First-principles data

Compound	System	Functional	Total EPC strength λ	Electron mean free path λ (300 K) [nm]	experiment
3C-silver	applied [110]–[001] shear of +4.5%	PBEsol	0.123	52.45	unstrained Ag (Fm-3m): electron–phonon coupling constant = 0.1 (point-contact (transport-like) lambda, free-electron model, point-contact spectroscopy)